{"compound": "Ge in place of one Si atom 3.8 Å below the Co/Si-terminated CoSi2(110) surface", "method": "BEEF-vdW on rescaled rev-vdW-DF2 geometries", "remark": "the same calculation in rev-vdW-DF2 missed its lab check on pure metals", "substitution energy of Ge for Si relative to bulk Ge and bulk Si [eV]": 0.74}